First-principles data

Compound & Space group & System & Method & Remark & Result \\
\hline
AgPd₂RhMg₄ & R3̄m & - & SevenNet-0 (machine-learned potential) & - & formation energy per atom -0.57 eV atom⁻¹ \\
InCoCa & Pnma & at 1 GPa & r²SCAN+SOC & - & calculated electronic band gap 0.00 eV \\
TlTaF6 & R-3 & - & DFT (LDA) & - & calculated minimum direct band gap 4.955 eV \\
Zr4TaC5 & I4/m & - & revTPSS & doubtful: it includes the strain energy of another functional's geometry & formation energy per atom -1.01 eV atom⁻¹ \\